Computed values

Crystal  Symmetry  System  Method  Result
potassium lutetium magnesium sulfide (KLuMg4S6)  R-3m  temperature: 300  r2SCAN  largest eigenvalue of κ_lat (r2SCAN, phonon BTE, T = 300 K) 11.23 W/(m·K); κL (avg., isotopically pure, 300 K, r2SCAN-BTE) 8.40 W/(m·K); Γ_4ph/Γ_total of heat-carrying phonons at room temperature (r2SCAN, BTE) 10.5 %; phonon mean free path at which the normalized cumulative κL reaches 0.5 (BTE with r2SCAN, T = 300 K) 27.8 nm; BTE-calculated LTC along the a axis at room temperature using r2SCAN 11.23 W/(m·K); lattice thermal conductivity along the b axis at room temperature (BTE, r2SCAN) 11.23 W/(m·K)
CoScB2O6  R-3  temperature: 300  r2SCAN  largest eigenvalue of κ_lat (r2SCAN, phonon BTE, T = 300 K) 28.57 W/(m·K); κL (avg., isotopically pure, 300 K, r2SCAN-BTE) 26.06 W/(m·K); Γ_4ph/Γ_total of heat-carrying phonons at room temperature (r2SCAN, BTE) 2.7 %; phonon mean free path at which the normalized cumulative κL reaches 0.5 (BTE with r2SCAN, T = 300 K) 62.6 nm; BTE-calculated LTC along the a axis at room temperature using r2SCAN 28.57 W/(m·K); lattice thermal conductivity along the b axis at room temperature (BTE, r2SCAN) 28.57 W/(m·K)
barium tritelluride  P-421m  temperature: 300  r2SCAN+rVV10  largest eigenvalue of κ_lat (r2SCAN, phonon BTE, T = 300 K) 0.96 W/(m·K); κL (avg., isotopically pure, 300 K, r2SCAN-BTE) 0.84 W/(m·K); Γ_4ph/Γ_total of heat-carrying phonons at room temperature (r2SCAN, BTE) 9.4 %; phonon mean free path at which the normalized cumulative κL reaches 0.5 (BTE with r2SCAN, T = 300 K) 8.1 nm; BTE-calculated LTC along the a axis at room temperature using r2SCAN 0.77 W/(m·K); lattice thermal conductivity along the b axis at room temperature (BTE, r2SCAN) 0.77 W/(m·K)
Ir3AlGe3  P41212  temperature: 300  r2SCAN  largest eigenvalue of κ_lat (r2SCAN, phonon BTE, T = 300 K) 2.89 W/(m·K); κL (avg., isotopically pure, 300 K, r2SCAN-BTE) 2.77 W/(m·K); Γ_4ph/Γ_total of heat-carrying phonons at room temperature (r2SCAN, BTE) 5.1 %; phonon mean free path at which the normalized cumulative κL reaches 0.5 (BTE with r2SCAN, T = 300 K) 41.2 nm; BTE-calculated LTC along the a axis at room temperature using r2SCAN 2.89 W/(m·K); lattice thermal conductivity along the b axis at room temperature (BTE, r2SCAN) 2.89 W/(m·K)
GaIn3LiP3TeS  P2  -  r2SCAN+rVV10  largest eigenvalue of κ_lat (r2SCAN, phonon BTE, T = 300 K) 11.89 W/(m·K)
calcium hafnium oxide (Ca6HfO8)  Fm-3m  -  r2SCAN  largest eigenvalue of κ_lat (r2SCAN, phonon BTE, T = 300 K) 7.53 W/(m·K); r2SCAN lattice thermal conductivity to linear CTE ratio κL/α at room temperature 0.68 MW/m
Ga2MgSiN4  I-42m  -  r2SCAN  largest eigenvalue of κ_lat (r2SCAN, phonon BTE, T = 300 K) 88.98 W/(m·K)
calcium cadmium silicide (CaCdSi)  F-43m  temperature: 300  r2SCAN+rVV10  largest eigenvalue of κ_lat (r2SCAN, phonon BTE, T = 300 K) 4.38 W/(m·K); κL (avg., isotopically pure, 300 K, r2SCAN-BTE) 4.45 W/(m·K); 4ph share of heat-carrying phonon scattering at room temperature in vdW-corrected r2SCAN 10 %; phonon mean free path at which the normalized cumulative κL reaches 0.5 (BTE with r2SCAN, T = 300 K) 104.2 nm; BTE-calculated LTC along the a axis at room temperature using r2SCAN 4.38 W/(m·K); lattice thermal conductivity along the b axis at room temperature (BTE, r2SCAN) 4.38 W/(m·K)
Ag2ZnSnO4  P2/m  temperature: 300, grain: 50  r2SCAN  largest eigenvalue of κ_lat (r2SCAN, phonon BTE, T = 300 K) 16.85 W/(m·K); κL (avg., isotopically pure, 300 K, r2SCAN-BTE) 10.19 W/(m·K); Γ_4ph/Γ_total of heat-carrying phonons at room temperature (r2SCAN, BTE) 19.2 %; phonon mean free path at which the normalized cumulative κL reaches 0.5 (BTE with r2SCAN, T = 300 K) 64.8 nm; BTE-calculated LTC along the a axis at room temperature using r2SCAN 5.73 W/(m·K); lattice thermal conductivity along the b axis at room temperature (BTE, r2SCAN) 7.64 W/(m·K)
2H-copper scandium oxide  P63/mmc  temperature: 300  r2SCAN  largest eigenvalue of κ_lat (r2SCAN, phonon BTE, T = 300 K) 31.72 W/(m·K); κL (avg., isotopically pure, 300 K, r2SCAN-BTE) 24.77 W/(m·K); Γ_4ph/Γ_total of heat-carrying phonons at room temperature (r2SCAN, BTE) 13.3 %; phonon mean free path at which the normalized cumulative κL reaches 0.5 (BTE with r2SCAN, T = 300 K) 106.5 nm; BTE-calculated LTC along the a axis at room temperature using r2SCAN 20.40 W/(m·K); lattice thermal conductivity along the b axis at room temperature (BTE, r2SCAN) 20.40 W/(m·K)
hafnium tin oxide (HfSnO4)  Pmmm  -  r2SCAN  largest eigenvalue of κ_lat (r2SCAN, phonon BTE, T = 300 K) 36.54 W/(m·K)
InCdAsS  R3m  -  r2SCAN+rVV10  largest eigenvalue of κ_lat (r2SCAN, phonon BTE, T = 300 K) 12.54 W/(m·K)
B2S3  Imm2  temperature: 300  r2SCAN  largest eigenvalue of κ_lat (r2SCAN, phonon BTE, T = 300 K) 74.50 W/(m·K); κL (avg., isotopically pure, 300 K, r2SCAN-BTE) 55.29 W/(m·K); Γ_4ph/Γ_total of heat-carrying phonons at room temperature (r2SCAN, BTE) 2.2 %; phonon mean free path at which the normalized cumulative κL reaches 0.5 (BTE with r2SCAN, T = 300 K) 72.5 nm; BTE-calculated LTC along the a axis at room temperature using r2SCAN 74.50 W/(m·K); lattice thermal conductivity along the b axis at room temperature (BTE, r2SCAN) 44.00 W/(m·K)
Mo4SiO8  F-43m  temperature: 300  r2SCAN  largest eigenvalue of κ_lat (r2SCAN, phonon BTE, T = 300 K) 31.25 W/(m·K); κL (avg., isotopically pure, 300 K, r2SCAN-BTE) 33.00 W/(m·K); Γ_4ph/Γ_total of heat-carrying phonons at room temperature (r2SCAN, BTE) 2.7 %; phonon mean free path at which the normalized cumulative κL reaches 0.5 (BTE with r2SCAN, T = 300 K) 235.5 nm; BTE-calculated LTC along the a axis at room temperature using r2SCAN 31.25 W/(m·K); lattice thermal conductivity along the b axis at room temperature (BTE, r2SCAN) 31.25 W/(m·K)
indium molybdenum nitride (In2MoN4)  Fd-3m  temperature: 300, grain: 20  r2SCAN+rVV10  largest eigenvalue of κ_lat (r2SCAN, phonon BTE, T = 300 K) 17.54 W/(m·K); κL (avg., isotopically pure, 300 K, r2SCAN-BTE) 17.67 W/(m·K); Γ_4ph/Γ_total of heat-carrying phonons at room temperature (r2SCAN, BTE) 5.8 %; phonon mean free path at which the normalized cumulative κL reaches 0.5 (BTE with r2SCAN, T = 300 K) 161.8 nm; BTE-calculated LTC along the a axis at room temperature using r2SCAN 17.54 W/(m·K); lattice thermal conductivity along the b axis at room temperature (BTE, r2SCAN) 17.54 W/(m·K)
silver gallium sulfide (AgGa5S8)  P-42m  -  r2SCAN  largest eigenvalue of κ_lat (r2SCAN, phonon BTE, T = 300 K) 5.30 W/(m·K); κL (avg., isotopically pure, 300 K, r2SCAN-BTE) 4.04 W/(m·K); Γ_4ph/Γ_total of heat-carrying phonons at room temperature (r2SCAN, BTE) 14.3 %; phonon mean free path at which the normalized cumulative κL reaches 0.5 (BTE with r2SCAN, T = 300 K) 30.3 nm; BTE-calculated LTC along the a axis at room temperature using r2SCAN 5.30 W/(m·K); lattice thermal conductivity along the b axis at room temperature (BTE, r2SCAN) 5.30 W/(m·K)
YSi8O  R-3m  temperature: 300  r2SCAN  largest eigenvalue of κ_lat (r2SCAN, phonon BTE, T = 300 K) 40.97 W/(m·K); κL (avg., isotopically pure, 300 K, r2SCAN-BTE) 33.43 W/(m·K); Γ_4ph/Γ_total of heat-carrying phonons at room temperature (r2SCAN, BTE) 5.3 %; phonon mean free path at which the normalized cumulative κL reaches 0.5 (BTE with r2SCAN, T = 300 K) 68.7 nm; BTE-calculated LTC along the a axis at room temperature using r2SCAN 40.97 W/(m·K); lattice thermal conductivity along the b axis at room temperature (BTE, r2SCAN) 40.97 W/(m·K)
InCdPS  P3m1  temperature: 300  r2SCAN  largest eigenvalue of κ_lat (r2SCAN, phonon BTE, T = 300 K) 20.15 W/(m·K); κL (avg., isotopically pure, 300 K, r2SCAN-BTE) 20.52 W/(m·K); Γ_4ph/Γ_total of heat-carrying phonons at room temperature (r2SCAN, BTE) 23.4 %; phonon mean free path at which the normalized cumulative κL reaches 0.5 (BTE with r2SCAN, T = 300 K) 258.7 nm; BTE-calculated LTC along the a axis at room temperature using r2SCAN 20.15 W/(m·K); lattice thermal conductivity along the b axis at room temperature (BTE, r2SCAN) 20.15 W/(m·K)
tetragonal tantalum oxide phosphate  -  temperature: 300  r2SCAN+rVV10  largest eigenvalue of κ_lat (r2SCAN, phonon BTE, T = 300 K) 13.72 W/(m·K); κL (avg., isotopically pure, 300 K, r2SCAN-BTE) 12.61 W/(m·K); Γ_4ph/Γ_total of heat-carrying phonons at room temperature (r2SCAN, BTE) 8.0 %; phonon mean free path at which the normalized cumulative κL reaches 0.5 (BTE with r2SCAN, T = 300 K) 37.2 nm; BTE-calculated LTC along the a axis at room temperature using r2SCAN 13.72 W/(m·K); lattice thermal conductivity along the b axis at room temperature (BTE, r2SCAN) 13.72 W/(m·K)
niobium rhenium selenide (NbReSe4)  Pmma  temperature: 300  r2SCAN+rVV10  largest eigenvalue of κ_lat (r2SCAN, phonon BTE, T = 300 K) 36.09 W/(m·K); κL (avg., isotopically pure, 300 K, r2SCAN-BTE) 24.88 W/(m·K); Γ_4ph/Γ_total of heat-carrying phonons at room temperature (r2SCAN, BTE) 2.6 %; phonon mean free path at which the normalized cumulative κL reaches 0.5 (BTE with r2SCAN, T = 300 K) 113.4 nm; BTE-calculated LTC along the a axis at room temperature using r2SCAN 2.44 W/(m·K); lattice thermal conductivity along the b axis at room temperature (BTE, r2SCAN) 36.09 W/(m·K)
copper zinc aluminum telluride (CuZn2AlTe4)  I-4  temperature: 300  r2SCAN+rVV10  largest eigenvalue of κ_lat (r2SCAN, phonon BTE, T = 300 K) 12.79 W/(m·K); κL (avg., isotopically pure, 300 K, r2SCAN-BTE) 12.90 W/(m·K); Γ_4ph/Γ_total of heat-carrying phonons at room temperature (r2SCAN, BTE) 16.3 %; phonon mean free path at which the normalized cumulative κL reaches 0.5 (BTE with r2SCAN, T = 300 K) 250.4 nm; BTE-calculated LTC along the a axis at room temperature using r2SCAN 12.79 W/(m·K); lattice thermal conductivity along the b axis at room temperature (BTE, r2SCAN) 12.79 W/(m·K)
La6B6O18  Pm  temperature: 300  r2SCAN  largest eigenvalue of κ_lat (r2SCAN, phonon BTE, T = 300 K) 2.11 W/(m·K); κL (avg., isotopically pure, 300 K, r2SCAN-BTE) 1.88 W/(m·K); Γ_4ph/Γ_total of heat-carrying phonons at room temperature (r2SCAN, BTE) 16.0 %; phonon mean free path at which the normalized cumulative κL reaches 0.5 (BTE with r2SCAN, T = 300 K) 28.7 nm; BTE-calculated LTC along the a axis at room temperature using r2SCAN 1.70 W/(m·K); lattice thermal conductivity along the b axis at room temperature (BTE, r2SCAN) 2.11 W/(m·K)
RbNaAl2C4N8  P21212  -  r2SCAN  largest eigenvalue of κ_lat (r2SCAN, phonon BTE, T = 300 K) 2.31 W/(m·K)
Be2CuBS4  I-42m  temperature: 300  r2SCAN  largest eigenvalue of κ_lat (r2SCAN, phonon BTE, T = 300 K) 22.55 W/(m·K); κL (avg., isotopically pure, 300 K, r2SCAN-BTE) 22.17 W/(m·K); Γ_4ph/Γ_total of heat-carrying phonons at room temperature (r2SCAN, BTE) 6.4 %; phonon mean free path at which the normalized cumulative κL reaches 0.5 (BTE with r2SCAN, T = 300 K) 187.0 nm; BTE-calculated LTC along the a axis at room temperature using r2SCAN 21.33 W/(m·K); lattice thermal conductivity along the b axis at room temperature (BTE, r2SCAN) 21.33 W/(m·K)